Simulation summary

When the (100) facet of CaPZn (C2/m) (9.6 Å thick film) is calculated with WC, the E_vac − EF is 3.1 eV.
We ran optB86b-vdW on the (110) facet of MnNiSn (F-43m) (10.2 Å thick film) and found that its E_vac − EF is 4.5 eV.
When the (110) facet of HgYb (Pm-3m) (7.8 Å thick film) is calculated with GGA-PBEsol, the E_vac − EF is 3.3 eV.
When a free-standing 2D crystal of PdS2Se4V2 (C2/m) (2 layers thick) is calculated with LDA, the E_vac − EF is 5.7 eV.
When the (11-20) surface of Ti2CAs (R-3m) (4.8 Å film) is calculated with LDA, the E_vac − EF is 4.5 eV.
When the (010) surface of MnAlSi (Pnma) (7.6 Å film) is calculated with LDA, the E_vac − EF is 4.2 eV.
When the (100) facet of AsLaRu2Si (I4mm) (6.3 Å thick film) is calculated with r²SCAN, the E_vac − EF is 4.0 eV.
We ran r²SCAN+SOC on the (010) facet of MoNiSi (Pnma) (9.0 Å thick film) and found that its E_vac − EF is 4.7 eV.